Simulation summary

Calculations on Ag2CdSeSnTe3 (#8) with r2SCAN meta-GGA (remark: doubtful: the gap is so narrow that the bands may be crossed or inverted) yield a theoretical minimum vertical band gap of 0.129 eV.
With DFT (PBEsol), we obtain for BeHg3S4 (#121) a formation energy of -0.38 eV/atom.
When InN (P63mc) is measured, the band gap is 0.7 eV (approximate). Calculations on wurtzite indium mononitride (#186) with B3PW91 yield a theoretical E_g of 0.93 eV.
Calculations on CaAuF5 (P-1) with DFT (PBEsol) yield a Hill shear modulus of 11.17 GPa, a Hill-averaged Young's modulus of 27.63 GPa, a polycrystalline longitudinal sound velocity of 2.682 km s⁻¹, a polycrystalline transverse sound velocity of 1.575 km s⁻¹ and a Θ_D (elastic) of 200.2 K.